Calculated properties

Formula, Symmetry, Case, Functional, Remark, Total magnetic moment per cell [μB], Maximum local spin moment [μB]
ordered Mo₀.₅W₀.₅O₃, P4mm, "neutral native O interstitial, simulation box of 32 atoms", PBEsol, -, 2, 1.052
ordered Sc₀.₅In₀.₅N, Pmm2, "C incorporated on the N sublattice (site 5 of 6), 16.7% C doping", r2SCAN, "doubtful: the moment doesn't fit the electron count, so bands are partly filled on this k-mesh", 0.778, 0.287
ordered Sc₀.₅Al₀.₅N, C2/m, "neutral vacant Sc site, simulation box of 32 atoms", LDA, doubtful, 0.079, 0.034
GaAl4As5, Imm2, "neutral As vacancy (next to 4 Al), 30-atom cell", PBEsol, "doubtful: the moment doesn't fit the electron count, so bands are partly filled on this k-mesh", 0.889, 0.057
ScIn₂Al₃N₆, P3m1, "neutral native Sc interstitial, simulation box of 36 atoms", PBEsol, -, 0.994, 0.207
Ga₃PAsSb, P3m1, "Sn incorporated on the Sb sublattice, substitution level 1/4", HSEsol, doubtful, 0.000, 0.000
Mg₃SeTe₂, P6₃mc, "Ga incorporated on the Mg sublattice (next to 1 Se and 3 Te), substitution level 1/18", PBE, doubtful, 0.334, 0.081
rutile SnO2, P42/mnm, "neutral Sn vacancy, 24-atom cell", PBEsol, -, 3.975, 0.611
ordered AlSe₀.₆₂₅S₀.₃₇₅, P3m1, "Sn incorporated on the Al sublattice (site 5 of 8), substitution level 1/24", r2SCAN+D3(BJ), doubtful, 0.375, 0.017
CdMnSe₂, Cm, "neutral H in an interstitial position, simulation box of 32 atoms", r2SCAN, -, 1, 4.319
rock-salt NaF, -, "Zn incorporated on the Na sublattice, substitution level 1/16", PBEsol, -, 1, 0.388
ordered Cs₀.₂₅K₀.₇₅Br, Im3̄m, "Se incorporated on the Br sublattice, 12.5% Se doping", WC, -, 1, 0.866